Simulation summary

Compound & Space group & System & Functional & Remark & Result \\
\hline
isolated neutral Ta–Tl atom pair & - & lowest state identified, atoms colliding head-on, vs. initial relative kinetic energy & scalar-relativistic LDA & not checked against measurements; lacks spin-orbit coupling, which matters here & distance of closest approach (at 1 eV) 2.098 Å; distance of closest approach (at 3 eV) 1.988 Å; distance of closest approach (at 10 eV) 1.796 Å; distance of closest approach (at 30 eV) 1.556 Å; distance of closest approach (at 100 eV) 1.269 Å \\
H-terminated Si(100)-(2×1) (one H per dimer atom) & - & Xe atom (no bond to the surface) of reacted XeF2 (split into Xe (with no bond to the surface) and 2 × F (on Si)), adsorbate coverage of 0.85 per nm² & r2SCAN on r2SCAN+rVV10 geometries & other products may be lower & Bader charge of Xe (ground state) 0.01 e; Bader charge of Xe (with the core hole, counting its charge) 0.97 e; adsorbate's gain of Bader electrons with the core hole (which overstates the charge transfer) 0.06 \\
bare GaN(10-10) surface & - & C atom (in CH3In; bonded to 3 H and In) of reacted InMe3 (split into CH3In (on Ga and N), CH3 (on N) and CH3 (on Ga)), adsorbate coverage of 1.01 per nm² & HSE06 ΔSCF on r2SCAN+rVV10 geometries & not checked against measurements; other products may be lower & core-level C 1s binding-energy shift (relative to C bonded to 3 H and In in gaseous InMe3) -0.44 eV \\
gas-phase dissociative ionization e⁻ + SnH2(NCMe) → SnH(NCMe) + H⁺ + 2 e⁻ & - & NCMe: acetonitrile & CCSD(T)//ωB97X-D3(BJ) & not checked against measurements & thermochemical threshold energy at 0 K 16.31 eV \\
gaseous Sb(OEt) & - & name: ethoxoantimony & ωB97X-D3(BJ) & - & Sb-O distance 1.955 Å \\
α-quartz SiO2 & P3221 & As on Si's site, net spin 1 μB at charge 0 and 0 μB at charge -1 & HISS & one charge is never the lowest (negative U); such values missed their lab check & emission width at 0 K (electron capture at charge 0) 0.76 eV; emission width at 0 K (hole capture at charge -1) 0.67 eV \\
fluorinated m-HfO2(-111) at a coverage of 18.3 F atoms nm⁻² & - & surface F atom (bonded to 2 Hf; 1.1 Å below the adsorbate-free surface's top heavy atom; one of 2 alike) beside intact adsorbed SiMe3Cl, adsorbate coverage of 0.76 per nm² & r2SCAN on r2SCAN+rVV10 geometries & the surface is metastable, as it has a lower form; a bond of the surface opens & Bader charge of F (ground state) -0.72 e; Bader charge of F (with the core hole, counting its charge) 0.00 e; range of the initial-state F 1s shifts over the like atoms (highest less lowest) 0.48 eV \\
NaCl-type ZnO with Be substituting 4.17% of the cations & - & 0 GPa, Zn46Be2O48 quasirandom supercell, single configuration & r²SCAN & not checked against measurements & lattice constant a 4.263 Å \\
Mo(110), with half a layer of O in threefold hollows (2×1), after adsorbing 10.7 Cl per nm² & - & 1.12 nm² cell & r2SCAN+rVV10 & a rebuilt layer, which a real surface needn't reach & mean Bader charge before the modification (lifted surface Mo bonded to 4 Cl of the added atoms) 0.37 e; mean Bader charge after the modification (lifted surface Mo bonded to 4 Cl of the added atoms) 1.81 e; mean length of the intact back bonds to Mo, O before the modification (lifted surface Mo bonded to 4 Cl of the added atoms) 2.532 Å; mean length of the intact back bonds to Mo, O after the modification (lifted surface Mo bonded to 4 Cl of the added atoms) 2.606 Å \\
first intermediate in the aqueous cleavage of the Si-O bond of Si(OSiH3)2F-OSiH3 (a cluster model of SiO2) by H2O2 (keeping its O-O bond) & - & 3 further explicit waters, etchant at 1 mol/L, associative path; at this point: adduct & B3LYP-D4/C-PCM & - & Si-O distance (bond to the leaving group) 1.653 Å \\
amorphous Si3N4 with 4.3 NH2 and 4.3 NH per nm² & - & Mo(CO)6 adsorbed on a full inhibitor layer of benzenethiol (bound by PhSH + NH2* → C6H5S* + NH3; 3.4 per nm²), less one molecule per cell,, 1.16 nm² cell & optB88-vdW//r2SCAN+rVV10 & not checked against measurements; one patch of a glass that a learned potential made; the slab has a lower form & molecular adsorption energy (negative if bound) -0.67 eV \\
an adatom of N on free-standing monolayer InSe & - & - & HSE06 & - & most stable charge with Fermi level in mid gap 0.00 e; highest stable charge 1 e; lowest stable charge -1 e \\
freestanding rutile-type TiO2 (P42/mnm) nanosheet with (110) faces and a thickness of 4 cation layers & - & 2×1 supercell, 2 HF adsorbed on each surface per 38 Å² cell & r2SCAN on r2SCAN+rVV10 geometries & not checked against measurements; these methods wrongly put other TiO2 phases below rutile & energy relative to the bulk rutile (P42/mnm) phase and free HF at 0 K -141.9 meV per cation \\
InGaZnO4 in the amorphous phase & - & O atom (bonded to 1 In, 1 Ga and 1 Zn; to 1 In, 1 Ga and 2 Zn without the defect; 3.67 Å from the defect) at an O vacancy (charge +2; the missing O was bonded to 1 In, 1 Ga and 1 Zn; nearest metals In at 2.2 Å, Ga at 2.4 Å, Zn at 2.7 Å, Zn at 2.8 Å and In at 3.2 Å) & HSE06 on r2SCAN geometries & such values missed their lab check; a learned potential made the glass & quadrupole coupling C_Q of ¹⁷O 5.39 MHz \\
clean Ru(0001) single-crystal surface & - & ordered monolayer of the carboxylic acid C12H24O2 (R-COOH → RCOO* + ½ H2, R = undecyl), molecular coverage 3.97 nm⁻², 1 per periodic cell & BEEF-vdW on rev-vdW-DF2 geometries & not checked against measurements & reaction energy per molecule (from the uncoated surface and the gas, negative if favourable) -1.63 eV; work function of the uncoated surface 5.23 eV \\
elementary step Cu(acac)2* + H* → Cu(acac)* + acacH* over Cu(111) & - & Hacac: acetylacetone (enol), acac: acetylacetonate & rev-vdW-DF2 & the saddle is only one stage's, and another may be higher; DFT didn't follow the whole path & Cu-O distance in the transition state (breaking bond) 2.03 Å; O-H distance in the transition state (forming bond) 1.48 Å; magnitude of the transition state's imaginary frequency (rigid slab) 793 cm-1; net Bader charge on the adsorbate in the transition state -0.37 e; zero-point correction to the forward barrier -0.04 eV \\
hydroxylated ZnO (wurtzite) (0001), 5.6 bridging OH/nm^2 & - & reaction O-ZnEt* + H2O → O-Zn(OH)* + C2H6 (co-reactant's ligand exchange; following O-H* + ZnEt2 → O-ZnEt* + C2H6; the grafted Zn is bonded to one O and one OH of the surface), periodic surface cell, 1.08 nm² & transition-state theory on ωB97M-V//r2SCAN+rVV10 & r2SCAN+rVV10 missed its lab check on barriers; the barrier may be largely the molecule's release from another site; the polar slab has an unscreened field & log10 of the rate constant of crossing the barrier in s⁻¹ (from the adsorbed state, 400 °C) 4.3 \\
gaseous HfCpMe⁺ & - & doublet, cation of: (cyclopentadienyl)(methyl)hafnium & ωB97X-D3(BJ) & - & Hirshfeld charge on the Hf atom 0.86 e; Hirshfeld charge on the cyclopentadienyl ligand 0.23 e; Hirshfeld charge on the methyl ligand -0.09 e; Hirshfeld spin population on the Hf atom 0.87; Hirshfeld spin population on the cyclopentadienyl ligand 0.11; Hirshfeld spin population on the methyl ligand 0.02 \\
t-phase HfO2 (P42/nmc) doped with 6.25% Nb (cation-site basis) and 3.12% N (anion-site basis) & - & 0 GPa, Hf30Nb2O62N2 quasirandom supercell, single configuration & r²SCAN & not checked against measurements; the tetragonal cell is distorted, and is tetragonal only on average; the cell is held, and may deform if free & mean optical permittivity 4.87 \\
iridium (Ir) & Fm-3m & interstitial chlorine, Cl absorbed from Cl2 gas into its preferred site, coordinated to 4 Ir & PBEsol on rescaled r2SCAN geometries & not checked against measurements; the small cell strains the interstitial, raising its energy & solution energy (without zero-point energy) 8.25 eV; solution energy (with zero-point energy from r2SCAN) 8.33 eV \\
amorphous oxide of In and Zn in the atomic ratio 2:1 & - & O atom (bonded to 4 In; 3.89 Å from the defect) at an O vacancy (charge 0; the missing O was bonded to 3 In; nearest metals In at 1.7 Å, In at 1.8 Å, In at 2.8 Å, In at 3.3 Å and In at 3.7 Å) & LAK on r2SCAN geometries & such values missed their lab check; a learned potential made the glass & quadrupole coupling C_Q of ¹⁷O -2.89 MHz \\
rutile tin dioxide & P42/mnm & substitutional carbon on the oxygen site, charge -1, spin 1/2, about C2v symmetry, nucleus: O with 3 Sn at 2.03 to 2.10 Å, 3.0 Å from the atom with the most spin, mean of 4 alike & HSE06 & - & principal ¹⁷O hyperfine value (smallest in size) -6.93 MHz; principal ¹⁷O hyperfine value (middle in size) -7.29 MHz; principal ¹⁷O hyperfine value (largest in size) -14.2 MHz; core-polarization part of the isotropic ¹⁷O hyperfine coupling 1.42 MHz \\
an isolated pair of neutral F and Mg atoms & - & lowest electronic state found, the interaction energy over the bare nuclei's repulsion & scalar-relativistic r2SCAN & not checked against measurements; the basis may hold a barely bound electron too tightly & screening function (0.125 Å apart) 0.463 \\
polar orthorhombic (Pca21) Hf0.5Zr0.5O2 with Sr on 3.12% of the cation sites and compensating vacancies on 1.56% of the O sites & - & Zr16Hf15SrO63 SQS (one configuration), (111) film, in-plane strain +3% biaxial, single domain, long axis labelled 1, polarization axis labelled 3 with its sense taken from the fluorite parent & r2SCAN+rVV10 & functionals disagree widely & clamped-ion piezoelectric constant e33 0.56 C/m²; internal-strain part of the piezoelectric constant e33 -2.14 C/m² \\